Simulation summary

monoclinic PdSeBr [C2/m, monoclinic] | rev-vdW-DF2 | CBM effective mass 0.45 mₑ
orthorhombic GeH<sub>3</sub>Cl [Cmc2<sub>1</sub>, orthorhombic] | HLE17 | CBM effective mass 0.78 mₑ
orthorhombic YGa<sub>2</sub>ScN<sub>4</sub> [Pmm2, orthorhombic] | r²SCAN+rVV10 | CBM effective mass 0.26 mₑ
C5H10F6N2O4Se2 [P21/c] | HSE06+D3(BJ) (remark: doubtful) | CBM effective mass 7.02 mₑ